Q: What does HSE06 give for orthorhombic TaNb₃Mn₂ (Fmm2, orthorhombic)?
A: The bulk modulus is 136 GPa.

Q: What does rVV10 give for trigonal Ga₅Al₃TeSe₇ (P3m1, trigonal)?
A: The heat of formation is -0.58 eV atom⁻¹.